HSE06 + SOC gives holes in the valence band of ZnH<sub>2</sub>C<sub>4</sub>O<sub>4</sub> (space group C2/c, #15) a S at carrier concentration 1e+21 cm⁻³ and T = 600 K of 212 uV/K. DFT (r2SCAN) predicts that recoil-free γ-ray resonance absorption by iridium-193 in IrCoHf (space group Imma, #74) has an Ir Mössbauer ΔE<sub>Q</sub> of -3.51 mm/s, a zz component of the Ir electric-field-gradient tensor in its principal axis system of -22.7 ×10²¹ V/m² and a (V<sub>xx</sub> − V<sub>yy</sub>)/V<sub>zz</sub> at the Ir site of 0.11. r2SCAN + SOC gives Rb2MoF6 (space group P-3m1) a Mo orbital moment for magnetization along the c axis of -0.059 Bohr magnetons, a F orbital moment for magnetization along the c axis of 0.002 Bohr magnetons, a Mo orbital magnetic moment (spin quantization axis along a) of -0.145 Bohr magnetons and a F orbital magnetic moment (spin quantization axis along a) of -0.002 Bohr magnetons. r2SCAN + SOC predicts that holes in the valence band of yttrium molybdate (Y<sub>2</sub>Mo<sub>3</sub>O<sub>12</sub>) (space group Pba2, #32) (remark: The holes are so heavy that they may hop rather than move in bands, which the calculation assumes) has a maximum PF/τ at 300 K of 1.9 ×10¹⁰ W/(m K² s). DFT (r2SCAN) predicts that AlSc<sub>3</sub>O<sub>6</sub> (space group R-3, #148) has an electron polaron mass of 10 m_e. r2SCAN+rVV10 predicts that Cu2CdSnTe2Se2 (space group Fmm2) has a Se rms displacement from equilibrium along a, ⟨u_a²⟩^(1/2), at 298 K of 0.112 Å, an rms displacement of Se along the b axis at 298 K of 0.118 Å and a Se c-axis RMS displacement at 298 K of 0.113 Å. DFT (r2SCAN) gives Ca6Zn2O (space group P21/c) a zz component of the Zn electric-field-gradient tensor in its principal axis system of -2.86 ×10²¹ V/m², a (V<sub>xx</sub> − V<sub>yy</sub>)/V<sub>zz</sub> at the Zn site of 0.91, an absolute value of the nuclear quadrupole coupling constant of zinc of 8.44 MHz, a highest ν<sub>NQR</sub>(Zn) of 2.26 MHz, a zz component of the O electric-field-gradient tensor in its principal axis system of 0.63 ×10²¹ V/m² and a (V<sub>xx</sub> − V<sub>yy</sub>)/V<sub>zz</sub> at the O site of 0.82. DFT (r2SCAN) predicts that CuPt<sub>4</sub>Sr<sub>2</sub>Sb<sub>3</sub> (space group P-4m2, #115) has a (V<sub>xx</sub> − V<sub>yy</sub>)/V<sub>zz</sub> at the Sr site of 0.13. r2SCAN + SOC gives NiPdPtAl (space group Pmmm) a magnetic anisotropy constant K of 1.23 MJ/m³ and a MAE of 0.41 meV per magnetic atom. DFT (r2SCAN) predicts that an a-Al<sub>0.8</sub>Dy<sub>0.2</sub>O<sub>1.5</sub> gate dielectric on GaN (remark: a learned potential made the glass) has a density ρ of the insulating film of 4.240 g/cc and a high-frequency dielectric constant of the insulator of 2.916. r2SCAN with HSE06 band edges predicts that S<sub>O</sub> in LiC<sub>2</sub>O<sub>2</sub> (space group C2/m, #12) (4h position, fractional coordinates 0, 0.26, 0.5, optimal growth conditions for forming this defect) has a defect formation energy of the +1 charge state for E<sub>F</sub> at the valence band edge of 0.22 eV. r2SCAN + SOC predicts that Pd<sub>9</sub>Fe<sub>2</sub>Sc (space group P4/mmm, #123) has a magnetic anisotropy constant K of -0.067 MJ/m³ and a MAE of -0.037 meV per magnetic atom. DFT (r2SCAN) predicts that recoil-free γ-ray resonance absorption by gold-197 in Ga<sub>4</sub>AuPd<sub>2</sub> (space group C2/m, #12) has an Au Mössbauer ΔE<sub>Q</sub> of -3.49 mm/s, a zz component of the Au electric-field-gradient tensor in its principal axis system of -31.4 ×10²¹ V/m² and a (V<sub>xx</sub> − V<sub>yy</sub>)/V<sub>zz</sub> at the Au site of 0.54. DFT (r2SCAN) predicts that Mg3Ir3Cu2B (space group P-62m) has a zz component of the B electric-field-gradient tensor in its principal axis system of -0.10 ×10²¹ V/m², an absolute value of the nuclear quadrupole coupling constant of boron of 0.100 MHz and a highest ν<sub>NQR</sub>(B) of 0.050 MHz. r2SCAN+U gives Np<sub>3</sub>Hg<sub>2</sub>CsCl<sub>12</sub> (space group C2/m, #12) an absolute value of the nuclear quadrupole coupling constant of mercury of 115 MHz and a highest ν<sub>NQR</sub>(Hg) of 58.2 MHz. DFT (r2SCAN) gives the 197Au Mössbauer spectrum of ScAu (space group Pnma) an Au Mössbauer ΔE<sub>Q</sub> of 2.49 mm/s, a zz component of the Au electric-field-gradient tensor in its principal axis system of 21.9 ×10²¹ V/m² and a (V<sub>xx</sub> − V<sub>yy</sub>)/V<sub>zz</sub> at the Au site of 0.67. DFT (r2SCAN) gives Hg<sub>2</sub>BaO<sub>2</sub>Cl<sub>2</sub> (space group P4/mbm, #127) an absolute value of the nuclear quadrupole coupling constant of mercury of 526 MHz and a highest ν<sub>NQR</sub>(Hg) of 263 MHz. DFT (r2SCAN) predicts that Pt<sub>2</sub>Sc<sub>2</sub>Ge<sub>3</sub> (space group Cmcm, #63) has a zz component of the Pt electric-field-gradient tensor in its principal axis system of -8.54 ×10²¹ V/m² and a (V<sub>xx</sub> − V<sub>yy</sub>)/V<sub>zz</sub> at the Pt site of 0.36. r2SCAN shifted to the HSE06 gap gives Na5OsO6 (space group C2/m) a direct-transition absorption coefficient α(589 nm) of 4.1 per μm. DFT (r2SCAN) predicts that In<sub>8</sub>PtSc<sub>2</sub> (space group P4/mmm, #123) has a zz component of the Pt electric-field-gradient tensor in its principal axis system of 5.26 ×10²¹ V/m² and a (V<sub>xx</sub> − V<sub>yy</sub>)/V<sub>zz</sub> at the Pt site of 0.00. DFT (r2SCAN) gives Ir<sub>3</sub>La<sub>2</sub>Si (space group R-3m, #166) a zz component of the Ir electric-field-gradient tensor in its principal axis system of 21.0 ×10²¹ V/m² and a (V<sub>xx</sub> − V<sub>yy</sub>)/V<sub>zz</sub> at the Ir site of 0.69. DFT (r2SCAN) gives recoil-free γ-ray resonance absorption by gold-197 in Au<sub>3</sub>Cu<sub>2</sub>Sr (space group P6/mmm, #191) an Au Mössbauer ΔE<sub>Q</sub> of -2.43 mm/s, a zz component of the Au electric-field-gradient tensor in its principal axis system of -20.4 ×10²¹ V/m² and a (V<sub>xx</sub> − V<sub>yy</sub>)/V<sub>zz</sub> at the Au site of 0.89. DFT (r2SCAN) predicts that IrCoSrB<sub>2</sub> (space group I-4m2, #119) has a zz component of the Co electric-field-gradient tensor in its principal axis system of -0.01 ×10²¹ V/m² and a zz component of the Ir electric-field-gradient tensor in its principal axis system of 34.6 ×10²¹ V/m². r2SCAN + SOC gives Co<sub>2</sub>Ca<sub>2</sub>As<sub>2</sub>N (space group C2/m, #12) a Co orbital moment for magnetization along [0.23 1 −0.05] of 0.076 Bohr magnetons, an As orbital moment for magnetization along [0.23 1 −0.05] of 0.001 Bohr magnetons, a Co orbital moment for magnetization along [0.18 0.44 1] of 0.076 Bohr magnetons and an As orbital moment for magnetization along [0.18 0.44 1] of -0.003 Bohr magnetons.